Crystal  Symmetry  Case  Method  Remark  ω_max(Γ) [cm^-1]
rhombohedral ordered ZnS0.2Te0.8  R3m  -  hybrid DFT (HSE06)  without LO-TO splitting  305
orthorhombic MgNi5  Cmmm  -  EAM (force field)  without LO-TO splitting  393
trigonal BiTeF  P3m1  uniaxial strain ∥ [11-20]: -0.8%  HSE06+D3  without LO-TO splitting  176
trigonal Zn3Se2Te  P3m1  -  Stillinger-Weber (force field)  without LO-TO splitting  325
tetragonal CsCo2P2  I4/mmm  -  DFT (r2SCAN)  without LO-TO splitting  391
cubic ZrMoZn4  F-43m  ε_biax = -0.5% in the (111) plane  DFT (PBEsol)  without LO-TO splitting  333
FrKI2  R-3m  +1.5% biaxial strain in the (0001) plane  DFT (PBEsol)  without LO-TO splitting  99
tetragonal BaY2O2  I4/mmm  -  BLYP  without LO-TO splitting  463